Formula  Space group  Case  Method  Remark  Formation enthalpy [eV]
Cr2Ta2C3  P-1  neutral native Cr interstitial, vs. pure elements, 35 atoms/cell  MACE-MPA-0 (machine-learned potential)  -  3.8
Ti4Zr2C5  R-3m  neutral vacancy on the Ti sublattice (site 1 of 2), vs. pure elements, 33 atoms/cell  PBEsol  -  4.5
Sb3Te2S  P-3m1  neutral Sb vacancy (site 2 of 3), 48-atom cell, from the pure elements  rVV10  doubtful  1.5
Al2B4N5As  Cm  neutral vacancy on the Al sublattice (site 2 of 2), vs. pure elements, 24 atoms/cell  PBEsol  -  4.4
beta1-K2UF6  -  neutral vacancy on the F sublattice (5-fold site), vs. pure elements, 27 atoms/cell  PBEsol  -  4.8
ThCr2Si2-type BaRu2As2  I4/mmm  neutral Ru-on-As antisite, vs. pure elements, 25 atoms/cell  PET-MAD-S 1.6 (machine-learned potential)  -  4.1
TaFe2Ni9  P4/mmm  neutral vacancy on the Ni sublattice (site 1 of 4), vs. pure elements, 48 atoms/cell  MACE-MPA-0 (machine-learned potential)  -  1.8
Ti6VMoC4  R3m  neutral vacancy on the C sublattice (next to 1 Mo, 4 Ti and 1 V), vs. pure elements, 24 atoms/cell  LDA  doubtful: it includes the strain energy of another functional's geometry  2.9
ScAgTe2  P2/m  neutral Ag-on-Te antisite (site 2 of 2), vs. pure elements, 32 atoms/cell  HSE06  doubtful: it includes the strain energy of another functional's geometry  2.8
Sc6Si2Te3Se  P-1  neutral Te-on-Sc antisite (next to 1 Se, 2 Si and 3 Te), vs. pure elements, 36 atoms/cell  PBEsol  -  2.8
Ta2NbMoSe8  Imm2  neutral native Ta interstitial, vs. pure elements, 24 atoms/cell  r²SCAN+rVV10  doubtful: the cells may differ in a second way, such as a distortion that only some of them made, so their differences needn't come from the stated change  -1.0
Y8S7  I4/mmm  neutral vacancy on the Y sublattice (site 1 of 3), supercell of 30 atoms, under sulfur-rich conditions  PBEsol  doubtful  -2.1
ordered Mg0.75Cd0.25F2  Cmmm  neutral vacancy on the Mg sublattice (site 1 of 2), vs. pure elements, 24 atoms/cell  SevenNet-l3i5 (machine-learned potential)  -  12.0
SrPt3  R-3m  neutral vacancy on the Pt sublattice (site 2 of 3), supercell of 36 atoms, under strontium-rich conditions  HSE06  doubtful: it includes the strain energy of another functional's geometry  -0.3
TiPt  P4/mmm  neutral Pt vacancy, 32-atom cell, Ti-rich  MACE-MPA-0 (machine-learned potential)  -  1.4
ordered Sn0.1875Si0.8125  Cm  neutral vacancy on the Si sublattice (site 13 of 13), supercell of 48 atoms, under tin-rich conditions  LDA  doubtful: it includes the strain energy of another functional's geometry  3.7
Y5ScCu4  P4/mmm  neutral Sc-on-Cu antisite (site 1 of 2), vs. pure elements, 40 atoms/cell  BEEF-vdW  doubtful: it includes the strain energy of another functional's geometry  1.6
Ga6NAs4Sb  Cm  neutral vacancy on the As sublattice (site 2 of 4), vs. pure elements, 36 atoms/cell  vdW-DF3-opt2  doubtful: it includes the strain energy of another functional's geometry  1.2
TaNb5As2P4  Cm  neutral As vacancy (site 1 of 2), 36-atom cell, from the pure elements  r²SCAN  -  4.0
Hf3NbAl2C2  P3m1  neutral C-on-Al antisite (next to 6 Al and 6 Hf), vs. pure elements, 32 atoms/cell  HSE06  doubtful: it includes the strain energy of another functional's geometry  3.8
Mg2TiPd9  P4/mmm  neutral Ti-on-Pd antisite (site 1 of 4), vs. pure elements, 48 atoms/cell  HSE06  doubtful: it includes the strain energy of another functional's geometry  -1.2
Sn3Ge7Si2  Cm  neutral vacancy on the Ge sublattice (site 5 of 7), vs. pure elements, 36 atoms/cell  PBEsol  -  1.8
Cd3HgSe2Te2  Amm2  neutral vacancy on the Se sublattice (next to 2 Cd and 2 Hg), vs. pure elements, 32 atoms/cell  PBEsol  -  1.8
ordered Hf0.875Zr0.125N  P-1  neutral vacancy on the N sublattice (site 1 of 4), vs. pure elements, 32 atoms/cell  PET-OMAD-S (machine-learned potential)  -  3.2